According to r²SCAN, Pt$_{5}$V$_{3}$ [Amm2] has a ρ of 16.35 g/cc, a mean distance to the closest neighbouring atom of 2.672 Å, a lattice constant a of 4.418 Å, a lattice constant b of 5.433 Å, a c lattice constant of 9.550 Å and a mean distance between the platinum site and the 12 closest atoms of 2.730 Å.